DFT results

Within r²SCAN, the Nb-Pd compound Nb4Pd3 in P6/mmm, hexagonal is found to have a DOS near E_F (about ±0.2 eV) of 0.803 states/eV per atom, a polycrystalline shear modulus in the Voigt-Reuss-Hill approximation of 104.0 GPa, a Young's modulus (Voigt–Reuss–Hill average) of 267.0 GPa, a second-order elastic constant C11 of 376.9 GPa, a second-order elastic constant C12 of 128.8 GPa and a second-order elastic constant C13 of 114.8 GPa.

Within GGA-PBEsol, the Nb-Al-Mo compound Nb3Al2Mo3 in Immm, orthorhombic is found to have a DOS near E_F (about ±0.2 eV) of 0.553 states/eV per atom, a polycrystalline shear modulus in the Voigt-Reuss-Hill approximation of 58.68 GPa, a Young's modulus (Voigt–Reuss–Hill average) of 160.1 GPa, a ν (Hill average) of 0.364, a v_L (polycrystal) of 5.848 km s⁻¹ and a v_t (polycrystal) of 2.704 km s⁻¹.

Mg2Ga2S2Se3 in P-3m1 was studied in r2SCAN+D3(BJ), where its second-order elastic constant C13 equals 12.21 GPa, its second-order elastic constant C44 equals 14.11 GPa and its ν (Hill average) equals 0.253.

the nickel germanide Ni3Ge4 in R-3m, rhombohedral was studied in r²SCAN, where its E_f equals -0.19 eV atom⁻¹.

the Ag-Cu compound Ag7Cu in C2/m, monoclinic was studied in SevenNet-0 (machine-learned potential), where its volume equals 17.4 Å^3/atom.

the strontium iron selenide SrFe2Se6 in P-31m, trigonal (at 1.5 GPa) was studied in PBEsol+SOC (remark: doubtful: the cells may differ in a second way, such as a distortion that only some of them made, so their differences needn't come from the stated change), where its magnetic moment equals 0.18 μB/atom.

BaPd2AsSb in I4/mmm, tetragonal ([001]–[110] shear strain: +4.5%) was studied in GGA-PBEsol, where its calculated bandgap equals 0.00 eV.

Within r²SCAN, the iron antimonide Fe2Sb3 in R-3c, rhombohedral is found to have a DOS near E_F (about ±0.2 eV) of 0.674 states/eV per atom, a spin polarization ratio near the Fermi energy of -27.13 % and a maximum site-projected spin moment of 2.457 μ_B.

CuAl4Sb4Te in Cm was studied in GGA-PBEsol, where its mean distance d_avg of the 4 nearest atoms from the Cu site equals 2.559 Å.

Within r²SCAN, TiVF6 in I4/mmm is found to have a maximum site-projected spin moment of 2.401 μ_B.

Within PBEsol0, the calcium aluminum oxide Ca2Al2O5 in Ima2, orthorhombic (at 4 GPa) is found to have a calculated minimum direct band gap of 6.059 eV.

CdSiCl6 in R-3, rhombohedral was studied in r²SCAN, where its average electron effective mass equals 0.50 m0.

Within rev-vdW-DF2, YHBrI in P-3m1, trigonal is found to have a second-order elastic constant C33 of 31.06 GPa, a second-order elastic constant C44 of 6.93 GPa and a ν (Hill average) of 0.244.

Within LAK, the cesium thallium chloride Cs2TlCl5 in I4mm, tetragonal is found to have a calculated bandgap of 2.51 eV.

Within PET-MAD-S 1.6 (machine-learned potential), In3Al2B2N7 in I4mm is found to have a wavenumber of the lowest-lying optical phonon at the Brillouin zone centre (negative if imaginary) of -590.1 1/cm.

LiS in P63/mmc was studied in HSE, where its volume equals 16.3 Å^3/atom.